We ran DFT-r2SCAN on Cl substituting for Co at the coincidence interface of B20 CoSi(001) with Ru(0001) (one solute atom per 0.96 nm², matched at 5:15 surface cells, rotated by 11.6°, Ru strained by 2.5% and -1.4%) (remark: not checked against measurements; an idealized interface, with no sites tried inside the Ru; r2SCAN probably overstates its magnetism; may not be fully relaxed; the host has moments that may be an artifact; the interface was relaxed in a higher electronic state) and found that its energy change on moving the solute from a substitutional site in bulk CoSi to the most stable segregation site is -3.00 eV.

We ran DFT-r2SCAN on P_Si substitutional defect at the coincidence-site interface of B20-type CoSi(001) and N-terminated TiN(111) (1.15 nm² of interface per solute atom, surface cell ratio 6:15, relative rotation 0°, residual TiN strain 1.5% / -2.4%) (remark: not checked against measurements; an idealized interface, with no sites tried inside the TiN; r2SCAN probably overstates its magnetism; may not be fully relaxed; the host has moments that may be an artifact; the interface was relaxed in a higher electronic state) and found that its energy change on moving the solute from a substitutional site in bulk CoSi to the most stable segregation site is -0.54 eV.